{"formula": "tetragonal Gd1 Ge2 Pt1 Zn1", "sg": "I-4m2", "case": "on the lattice of MgGdPtGe2", "xc": "r²SCAN", "DOS near EF (about ±0.2 eV) [states/eV per atom]": 0.214, "spin polarization near the Fermi level [%]": -15.33, "highest spin magnetic moment among all atomic sites [μB]": 7.127}
{"formula": "V4W", "sg": "R-3m", "case": "at 12 GPa", "xc": "r²SCAN", "DOS near EF (about ±0.2 eV) [states/eV per atom]": 1.323}
{"formula": "orthorhombic In3 Zr5", "sg": "Cmmm", "case": "on the lattice of Ti5In3", "xc": "HSE12s", "DOS near EF (about ±0.2 eV) [states/eV per atom]": 0.536}
{"formula": "tetragonal Au3 Bi2 Ga1", "sg": "I4/mmm", "case": "on the lattice of Au3SnBi2", "xc": "HSE12s", "remark": "doubtful", "DOS near EF (about ±0.2 eV) [states/eV per atom]": 0.434}
{"formula": "Ta3RuCd2", "sg": "P4/mmm", "xc": "PBEsol+SOC", "DOS near EF (about ±0.2 eV) [states/eV per atom]": 0.881}
{"formula": "orthorhombic ordered PbGe0.25Sn0.75", "sg": "Amm2", "case": "-2.4% biaxial strain in the (010) plane", "xc": "HSE", "DOS near EF (about ±0.2 eV) [states/eV per atom]": 0.114, "strain energy [meV per atom]": 9.725, "mean in-plane stress (negative in compression) [GPa]": -1.801}
{"formula": "monoclinic Ni1 Ti1", "sg": "P2_1/m", "case": "+1% uniaxial strain along [100]", "xc": "HISS", "DOS near EF (about ±0.2 eV) [states/eV per atom]": 0.266, "average band velocity magnitude at EF [10⁵ m/s]": 4.443, "strain energy [meV per atom]": 0.531, "uniaxial stress (tension positive) [GPa]": 1.379}
{"formula": "trigonal As1 B3 N2", "sg": "P3m1", "case": "at 6 GPa", "xc": "rev-vdW-DF2", "DOS near EF (about ±0.2 eV) [states/eV per atom]": 0.084}